First-principles data

When Pd3SbTe in Pmc21 is calculated with DFT (r2SCAN), the plasma energy is 3.49 eV, the Fermi-surface rms average of vF is 4.13 ×10⁵ m/s, the figure of merit ρ0λ is 18.8 ×10⁻¹⁶ Ω m², the smallest intraband plasma frequency is 2.37 eV, the largest principal plasma frequency is 4.61 eV and the ρλ product along the best axis is 11.9 ×10⁻¹⁶ Ω m². When hexagonal ZrCu₄Al in P6/mmm is calculated with DFT (r2SCAN), the plasma energy is 5.07 eV, the Fermi-surface rms average of vF is 4.71 ×10⁵ m/s, the figure of merit ρ0λ is 10.0 ×10⁻¹⁶ Ω m², the smallest intraband plasma frequency is 4.70 eV, the largest principal plasma frequency is 5.24 eV and the ρλ product along the best axis is 9.30 ×10⁻¹⁶ Ω m².